- wurtzite AlN (P63mc), Ge on Al's site next to S on N's site, charge -1, spin 1/2, about Cs symmetry, nucleus: S with 3 Al at 2.18 to 2.20 Å and 1 Ge at 2.52 Å, part of the defect, 2.52 Å from the atom with the most spin: HSE06 (remark: the isotropic part lacks core polarization) smallest-magnitude principal component of A(³³S) 82.9 MHz, principal component of A(³³S) with the second-largest magnitude 83.2 MHz, ³³S A-tensor eigenvalue with the largest absolute value 100 MHz